* Cl-passivated Si(001)-(2×1) with rebonded SB step edges, reaction PH3(g) + Cl* → PH2* + HCl(g) (exchange with a surface group; the two bonds swap partners) at a surface Si atom that is rebonded to a step, cell cross-section 4.73 nm² parallel to the surface: r2SCAN+rVV10 (remark: not checked against measurements) adsorption energy prior to reaction, negative for binding -0.31 eV, E(separated products) − E(separated reactants) 0.49 eV, reaction energy from separated reactants to adsorbed products, before desorption 0.56 eV
* silanol-terminated SiO2(101) in the α-cristobalite structure, αOH = 4.9 OH/nm² (single silanols only), reaction O-Hf(NEtMe)3* + O3 → O-Hf(NEtMe)2(NMeCHMe-OOOH)* (oxidant's insertion; following O-H* + Hf(NEtMe)4 → O-Hf(NEtMe)3* + HNEtMe; the grafted Hf is bonded to one O and one OH of the surface), cell cross-section 1.63 nm² parallel to the surface: r2SCAN+rVV10 (remark: not checked against measurements; an electron probably moves on adsorption; its electronic state is in doubt; the surface has already gained unpaired spins) adsorption energy prior to reaction, negative for binding -1.83 eV
* β-phase Si3N4(0001) with surface group densities of 6.0 nm⁻² (NH2) and 6.0 nm⁻² (NH), reaction N-H* + SiH2(NHtBu)2 → N-SiH2(NHtBu)* + tBuNH2 (first ligand exchange), cell cross-section 1.50 nm² parallel to the surface: rev-vdW-DF2//r2SCAN+rVV10 (remark: not checked against measurements) adsorption energy prior to reaction, negative for binding -0.59 eV, E(separated products) − E(separated reactants) -0.40 eV, reaction energy from separated reactants to adsorbed products, before desorption -0.87 eV, ΔE_des of the gaseous product 0.48 eV
* clean Ge(001)-2×1, reaction Si2H6(g) → Si2H5* + H* (dissociative adsorption; Si2H5 goes to the Ge atom and H to the Si atom) at the two atoms of one dimer (bare Ge and bare Si), 2.56 nm² cell: HSE06-D3(BJ)//r2SCAN+rVV10 (remark: not checked against measurements) adsorption energy prior to reaction, negative for binding -0.77 eV, E(product) − E(separated reactants) -2.28 eV
* AlN(10-10) with full NH2 coverage of the surface Al sites and full H coverage of the surface N sites (one per site), reaction N-AlMe2* + NH3 → N-AlMe(NH2)* + CH4 (co-reactant's ligand exchange; following N-H* + AlMe3 → N-AlMe2* + CH4; the grafted Al is bonded to one N and one NH2 of the surface), cell cross-section 0.93 nm² parallel to the surface: rev-vdW-DF2//r2SCAN+rVV10 (remark: not checked against measurements) adsorption energy prior to reaction, negative for binding -0.34 eV, E(separated products) − E(separated reactants) -0.53 eV, energy of reaction from isolated reactants to isolated products, at the best site identified -1.11 eV, reaction energy from separated reactants to adsorbed products, before desorption -0.71 eV, ΔE_des of the gaseous product 0.18 eV
* otherwise H-terminated Ge(001)-(2×1), reaction C2H4(g) → C2H4* (addition to dangling bonds; one C atom bonds to each site) at the two atoms of one dimer (bare Ge and bare Ge), cell cross-section 2.56 nm² parallel to the surface: HSE06-D3(BJ)//r2SCAN+rVV10 (remark: not checked against measurements) adsorption energy prior to reaction, negative for binding -0.69 eV, E(product) − E(separated reactants) -1.59 eV